Simulation summary

Formula	System	Theory	Remark	Bader charge of He [e]	Rough partial volume of He [Å³]	Largest displacement of a host atom (one of N) [Å]
single He atom inserted into amorphous WN	in one cell, at the most stable site, with nearby atoms N 2.18, N 2.20, N 2.40, W 2.68, W 2.81, W 2.93, W 3.00, W 3.01, W 3.07, W 3.10, W 3.28, W 3.40 Å away	r²SCAN	a learned potential made the glass	-0.05	2.4	0.13